Computed values

Formula & Space group & System & Functional & Remark & Result \\
\hline
AlFe8Ti3 & P3m1, No. 156 & neutral Al antisite on the Fe site (site 2 of 4), supercell of 36 atoms & rMS-RPBEl & doubtful & N(E) within ~0.4 eV of E_F 0.737 states/eV per atom; spin polarization near E_F -8.95 %; net spin magnetic moment per cell 36.09 μ_B; largest local magnetic moment (spin contribution) 2.167 μ_B \\
Mg3Rh2Zn4 & C2/m, No. 12 & (100) facet, 16.6 Å thick & DFT (PBEsol) & - & work function 3.88 eV \\
Hf2PdCu2 & P4/mbm & (101) surface, 12.3 Å film & hybrid DFT (HSE06) & doubtful: it includes the strain energy of another functional's geometry & surface energy per unit area 1.82 J/m2 \\
GaMnRuTa & F-43m, No. 216 & neutral Mn antisite on the Ru site, supercell of 32 atoms & DFT (r2SCAN) & - & N(E) within ~0.4 eV of E_F 0.528 states/eV per atom; spin polarization near E_F -76.61 %; net spin magnetic moment per cell 8.899 μ_B; largest local magnetic moment (spin contribution) 3.165 μ_B \\
rock-salt CTa & Fm-3m, No. 225 & Mg incorporated on the Ta sublattice, substituted fraction x = 1/16 & hybrid DFT (HSE06) & doubtful & N(E) within ~0.4 eV of E_F 0.284 states/eV per atom \\
CrAl & Imma & (110) surface, 11.0 Å film & TASK & doubtful & calculated bandgap 0.00 eV \\
ordered ZnS0.4Se0.6 & Cm, No. 8 & P incorporated on the Se sublattice (site 2 of 3), substituted fraction x = 1/9 & DFT (PBEsol) & - & unit cell dimension a 6.723 angstrom; lattice constant b 3.883 angstrom; unit-cell parameter c 16.12 angstrom; average of the 4 shortest interatomic distances from the doping site 2.294 angstrom; relative change in volume per atom -0.946 % \\
B2 CoAl & Pm-3m & As substituting for Al, 12.5% As & DFT (PBEsol) & - & N(E) within ~0.4 eV of E_F 0.520 states/eV per atom; spin polarization near E_F 27.53 %; net spin magnetic moment per cell 2.947 μ_B; largest local magnetic moment (spin contribution) 0.406 μ_B \\
CsNaHgTe2 & C2/m & S substituting for Te, 1 in 12 & DFT (PBEsol) & - & calculated widest band gap in the vicinity of the Fermi level 1.589 eV; calculated energy gap between occupied and unoccupied states 1.589 eV \\
BeSiTe4Tl2 & - & (100) surface slab, around 8 Å in thickness, indices relative to the ordered structure's axes, outermost Te exchanged for S & DFT (r2SCAN) & - & CBM depth below vacuum 4.92 eV \\
ordered CoGa0.75Al0.25 & P4/mmm, No. 123 & (110) facet, 4.0 Å thick & HISS & - & calculated bandgap 0.00 eV \\
ordered In0.125Ga0.5Al0.375N & P3m1, No. 156 & - & hybrid DFT (HSE06) & - & calculated widest band gap in the vicinity of the Fermi level 2.286 eV; calculated energy gap between occupied and unoccupied states 2.286 eV \\
GeMn2 & P6_3/mmc, No. 194 & Si incorporated on the Ge sublattice, substituted fraction x = 1/12 & hybrid DFT (HSE06) & doubtful: it includes the strain energy of another functional's geometry & energy of substitution -0.12 eV \\
AuGaZn2 & P4/mmm, No. 123 & (110) facet, 4.9 Å thick & DFT (PBEsol) & - & surface energy per unit area 0.60 J/m2 \\
Al3Co2Ni2Pt & Cmmm, No. 65 & neutral Ni-site vacancy, 32-atom cell, chemical potentials of the pure elements & mBEEF & doubtful: it includes the strain energy of another functional's geometry & energy of formation 0.96 eV \\
AsLa2Te & P4/mmm, No. 123 & (110) facet, 9.4 Å thick & hybrid DFT (HSE06) & doubtful & work function 2.87 eV \\
CaPRu2Si & Fmm2, No. 42 & - & revTPSS & - & N(E) within ~0.4 eV of E_F 0.448 states/eV per atom \\
Ca3GaZn2 & P4/mmm, No. 123 & (110) facet, 5.1 Å thick & N12 & doubtful: it includes the strain energy of another functional's geometry & surface energy per unit area 0.73 J/m2 \\
Co2Ga4IrNi & R-3m, No. 166 & (10-10) facet, 4.7 Å thick & r2SCAN+rVV10 & - & total magnetic moment per atom 0.40 μB per atom \\
RuBi2O6 & C2/m & Si substituting for Bi (8-fold site), 1 in 8 & DFT (r2SCAN) & - & unit cell dimension a 16.18 angstrom; lattice constant b 3.763 angstrom; unit-cell parameter c 8.191 angstrom; relative change in volume per atom 2.982 % \\
Cs2AgGaCl6 & Fm-3m & (110) surface, 10.8 Å film & DFT (PBEsol) & - & calculated direct band gap 1.658 eV \\
CuNi3 & P4/mmm, No. 123 & - & r2SCAN+rVV10 & - & total magnetic moment per atom 0.48 μB per atom \\
CHf4N5Zr2 & C2/m, No. 12 & - & PET-OMat-S (machine-learned potential) & - & heat of formation -1.70 eV atom⁻¹ \\
In3Ir2Mg3Pd & P-62m, No. 189 & (10-10) facet, 19.9 Å thick & DFT (r2SCAN) & - & surface energy per unit area 1.33 J/m2 \\
CdSiAsP & I212121 & - & DFT (PBEsol) & - & volume per atom 22.2 Å3/atom \\
S4Se2TaW2 & Cm, No. 8 & - & DFT-LDA & - & N(E) within ~0.2 eV of E_F 0.336 states/eV per atom \\
Zr3Fe4In & C2/m & - & HSEsol & - & calculated bandgap 0.00 eV \\
C6Hf5Ta & - & (010) surface slab, thickness ≈ 15 Å, indexed as {110} in the underlying cubic cell & DFT (r2SCAN) & - & N(E) within ~0.2 eV of E_F 0.249 states/eV per atom \\
montroydite (HgO) & Pnma, No. 62 & As incorporated on the Hg sublattice, substituted fraction x = 1/16 & r2SCAN+rVV10 & doubtful & energy of substitution -0.32 eV \\
TiTaAl4 & Cmcm & Sc substituting for Ti, 1 in 6 & DFT-LDA & - & N(E) within ~0.4 eV of E_F 0.431 states/eV per atom \\
MnS4Sn & P2/m, No. 10 & - & r2SCAN+rVV10 & - & total magnetic moment per atom 0.49 μB per atom \\
Mg6SSe5 & C2/m, No. 12 & (010) facet, 11.5 Å thick & DFT (r2SCAN) & - & CBM depth below vacuum 3.39 eV \\